Computed values

crystal	system	method	remark	result
bare Ru(0001)	RuO4 adsorbed on a full inhibitor layer of diethyl sulfide (bound by Et2S → C2H5S* + C2H5*; 2.5 per nm²), less one molecule per cell,, 1.57 nm² cell	transition-state theory on r²SCAN+rVV10	not checked against measurements; a structure isn't fully relaxed; with estimated vibrations	Arrhenius activation energy for molecular desorption (250 °C) 4.63 eV; log10 A (s⁻¹), molecular desorption, 250 °C 17.7; common logarithm of k_des in s⁻¹ for the molecularly adsorbed species leaving intact at 150 °C -37.4; common logarithm of k_des in s⁻¹ for the molecularly adsorbed species leaving intact at 250 °C -26.8; common logarithm of k_des in s⁻¹ for the molecularly adsorbed species leaving intact at 350 °C -19.7
β-Si3N4(0001) terminated with 6.0 Cl/nm² and 6.0 NH/nm²	reaction HfCl4 → HfCl4 (which only trades Cl with the surface, and is left with no bond to it), in-plane cell area 1.50 nm², pressure of the gas 10 Pa	transition-state theory on rev-vdW-DF2//r²SCAN+rVV10	this method missed its lab check on sticking probabilities	Arrhenius activation energy for reaction from the adsorbed state (250 °C) 1.58 eV; log10(k/s⁻¹) from the adsorbed state at 250 °C -3.4; log10 of the site-normalised forward rate (s⁻¹) at 250 °C, reverse step neglected -13.7
bare (110) face of tungsten	reaction C6H6N* + NH3 → aniline + NH2* at a full inhibitor layer of aniline (bound by aniline → C6H6N* + ½ H2; 2.7 per nm²), surface cell area 1.48 nm²	r²SCAN+rVV10	-	lower limit of the transition-state imaginary frequency 893 cm^-1; ZPE(TS) − ZPE(separated reactants) 0.02 eV
disordered RuO2 layer on Ru(0001), with 3.8 OH per nm² (a model of ruthenium's native oxide), carrying the product of O-H* + MoOCl4 → O-MoOCl3* + HCl	reaction MoOCl3* + H2 → MoHOCl2* + HCl, surface cell area 1.57 nm²	optB88-vdW//r²SCAN+rVV10	not checked against measurements; its electronic state is in doubt; one patch of a glass that a learned potential made	surface reaction barrier starting from the adsorbed state 1.09 eV; ETS relative to the separated reactants 0.99 eV; ΔEr for forming the adsorbed products from the non-interacting reactants 0.83 eV; ΔE_rxn (separated reactants → separated products) 1.10 eV; E_des of the gaseous product 0.27 eV